First-principles data

Cd0.25Mg0.75S0.8125Se0.1875/GaAs on Ge(110) / HSE06+SOC / band offset VBM(first layer) − VBM(second layer) -1.99 eV / calculated Eg(first layer) 3.46 eV / calculated Eg(second layer) 1.31 eV
interface of In0.0625Al0.4375Ga0.5N with AlN, pseudomorphic on AlN(10−10) / HSE06+SOC (remark: this method failed a lab check: barrier for holes) / band offset VBM(first layer) − VBM(second layer) 0.583 eV
In0.5625Ga0.4375As/GaP0.3125Sb0.6875 on InP(110) / HSE06+SOC / band offset VBM(first layer) − VBM(second layer) -0.451 eV / calculated Eg(first layer) 0.608 eV
interface of AgNbO3 with BaSnO3, pseudomorphic on PrScO3(001) / a dielectric-dependent hybrid+SOC / band offset VBM(first layer) − VBM(second layer) 1.28 eV / calculated Eg(first layer) 2.21 eV / calculated Eg(second layer) 3.55 eV
interface of AgTaO3 with SrHfO3, pseudomorphic on NdScO3(001) / a dielectric-dependent hybrid+SOC / band offset VBM(first layer) − VBM(second layer) 1.02 eV / calculated Eg(first layer) 3.19 eV / calculated Eg(second layer) 6.32 eV
interface of LaAlxSc1−xO3 (x = 0.75) with LaAlO3, pseudomorphic on LaAlO3(001) / a dielectric-dependent hybrid+SOC / band offset VBM(first layer) − VBM(second layer) 0.0927 eV / calculated Eg(first layer) 5.46 eV / calculated Eg(second layer) 5.68 eV
interface of β-Ga2O3 with β-AlxIn1−xGaO3 (x = 0.5), pseudomorphic on β-Ga2O3(001) / a dielectric-dependent hybrid+SOC (remark: this method failed a lab check: barrier for holes) / band offset VBM(first layer) − VBM(second layer) -0.166 eV
interface of CaHfO3 with AgNbO3, pseudomorphic on SrTiO3(001) / a dielectric-dependent hybrid+SOC / band offset VBM(first layer) − VBM(second layer) -1.24 eV / calculated Eg(first layer) 6.71 eV / calculated Eg(second layer) 2.18 eV
interface of AlxGa1−xN (x = 0.1875) with AlN, pseudomorphic on Al0.1875Ga0.8125N(0001) / HSE06+SOC (remark: this method failed a lab check: barrier for holes) / band offset VBM(first layer) − VBM(second layer) 0.435 eV
Ca0.5Pb0.5HfO3/CaSnO3 on TbScO3(001) / a dielectric-dependent hybrid+SOC / band offset VBM(first layer) − VBM(second layer) 1.81 eV / calculated Eg(first layer) 4.26 eV / calculated Eg(second layer) 5.01 eV
interface of β-Al0.5In0.25Ga1.25O3 with β-Al1.5In0.25Ga0.25O3, pseudomorphic on β-Al1.5In0.25Ga0.25O3(010) / a dielectric-dependent hybrid+SOC (remark: this method failed a lab check: barrier for holes) / band offset VBM(first layer) − VBM(second layer) 0.338 eV
interface of β-Al0.5In0.25Ga1.25O3 with β-(AlxGa1−x)2O3 (x = 0.25), pseudomorphic on β-Al0.5In0.25Ga1.25O3(001) / a dielectric-dependent hybrid+SOC (remark: this method failed a lab check: barrier for holes) / band offset VBM(first layer) − VBM(second layer) 0.0115 eV
interface of InxGa1−xN (x = 0.125) with AlxGa1−xN (x = 0.375), pseudomorphic on GaN(0001) / HSE06+SOC (remark: this method failed a lab check: barrier for holes) / band offset VBM(first layer) − VBM(second layer) 0.374 eV
interface of β-(AlxGa1−x)2O3 (x = 0.25) with β-Al1.5In0.25Ga0.25O3, pseudomorphic on β-Ga2O3(010) / a dielectric-dependent hybrid+SOC (remark: this method failed a lab check: barrier for holes) / band offset VBM(first layer) − VBM(second layer) 0.280 eV
Al0.8125Ga0.1875N/Al0.9375Ga0.0625N on AlN(0001) / HSE06+SOC (remark: this method failed a lab check: barrier for holes) / band offset VBM(first layer) − VBM(second layer) 0.0490 eV
interface of K0.5Na0.5Ta0.5Sb0.5O3 with PbZrO3, pseudomorphic on NdScO3(001) / a dielectric-dependent hybrid+SOC / band offset VBM(first layer) − VBM(second layer) -1.33 eV / calculated Eg(first layer) 4.92 eV / calculated Eg(second layer) 3.32 eV
interface of ZnO with CdxZn1−xO (x = 0.125), pseudomorphic on ZnO(10−10) / HSE06+SOC (remark: this method failed a lab check: barrier for holes) / band offset VBM(first layer) − VBM(second layer) -0.0482 eV
interface of BiAlxSc1−xO3 (x = 0.75) with NaSbO3, pseudomorphic on LaAlO3(001) / a dielectric-dependent hybrid+SOC / band offset VBM(first layer) − VBM(second layer) 1.92 eV / calculated Eg(first layer) 3.27 eV / calculated Eg(second layer) 4.08 eV
interface of KNbO3 with SrSnO3, pseudomorphic on PbSnO3(001) / a dielectric-dependent hybrid+SOC / band offset VBM(first layer) − VBM(second layer) 0.787 eV / calculated Eg(first layer) 2.75 eV / calculated Eg(second layer) 4.18 eV
β-Al0.75In0.25GaO3/β-Al1.5In0.25Ga0.25O3 on β-Al1.5In0.5O3(001) / a dielectric-dependent hybrid+SOC (remark: this method failed a lab check: barrier for holes) / band offset VBM(first layer) − VBM(second layer) 0.288 eV
NaSbO3/PbTiO3 on LaAl0.75Ga0.25O3(001) / a dielectric-dependent hybrid+SOC / band offset VBM(first layer) − VBM(second layer) -2.46 eV / calculated Eg(first layer) 3.94 eV / calculated Eg(second layer) 2.16 eV
interface of AlxGa1−xN (x = 0.625) with AlxGa1−xN (x = 0.125), pseudomorphic on GaN(0001) / HSE06+SOC (remark: this method failed a lab check: barrier for holes) / band offset VBM(first layer) − VBM(second layer) -0.248 eV
interface of PbTixGe1−xO3 (x = 0.25) with NaSbO3, pseudomorphic on Ca0.5Pb0.5Zr0.5Ge0.5O3(001) / a dielectric-dependent hybrid+SOC / band offset VBM(first layer) − VBM(second layer) 1.74 eV / calculated Eg(first layer) 2.55 eV / calculated Eg(second layer) 3.12 eV
β-Al0.5In0.25Ga1.25O3/β-Al1.5In0.25Ga0.25O3 on β-Al0.75Ga1.25O3(010) / a dielectric-dependent hybrid+SOC (remark: this method failed a lab check: barrier for holes) / band offset VBM(first layer) − VBM(second layer) 0.322 eV